Crystal, System, Method, Remark, Result
wet-etch step in which HF in water breaks the Si-O bond of the SiO2 cluster model Si(OSiH3)(OH)2-OSiH3, "6 further explicit waters, etchant at 1 mol/L, associative path", ωB97M-V/C-PCM//B3LYP-D4, this method missed its lab check, "Gibbs energy barrier at 25 °C (largest rise from the reactants or any minimum reached first) 68.1 kJ/mol; log10 of the Eyring rate per bond in s⁻¹ (25 °C, 1 mol/L of etchant) 0.9"
Ge-Ge bond oxidation by HO2⁻ in water (Ge cluster model GeF3-GeH3), "3 further explicit waters, etchant at 1 mol/L, multistep oxidation", ωB97M-V/C-PCM//B3LYP-D4, "this method missed its lab check; probably too high, as this functional overestimates saddles with a long O-O bond; ωB97M-V's barriers for Ge and SiGe are far above those from measured etch rates", "Gibbs energy barrier at 25 °C (largest rise from the reactants or any minimum reached first) 87.1 kJ/mol; log10 of the Eyring rate per bond in s⁻¹ (25 °C, 1 mol/L of etchant) -2.5"
wet-etch step in which HCl in water breaks the Ga-Sb bond of the GaSb cluster model GaCl2(H2O)-SbH2, "3 further explicit waters, etchant at 1 mol/L, its parts already together, a path on which the metal first binds the new group", ωB97M-V/SMD//B3LYP-D4, "this method missed its lab check; the metal has fewer neighbors than in many solids, so may react far more easily than its film; the metal may hold too few waters; ωB97M-V's barriers on metals are below measured ones", "Gibbs energy barrier at 25 °C (largest rise from the reactants or any minimum reached first) 70.4 kJ/mol; log10 of the Eyring rate per bond in s⁻¹ (25 °C, 1 mol/L of preassociated etchant) 0.5"
"aqueous HF + H3O⁺ etch step on SiN_x (cage cluster Si4(NH)6, Si-N bond broken at corner Si(OH)-NH, other corners H-passivated)", "3 further explicit waters, etchant at 1 mol/L, its parts already together, an alternative to the lowest path found, associative path", ωB97M-V/C-PCM//B3LYP-D4, this method missed its lab check; ωB97M-V's Si-N barriers are far below those from measured etch rates, Gibbs energy barrier at 25 °C (largest rise from the reactants or any minimum reached first) 18.0 kJ/mol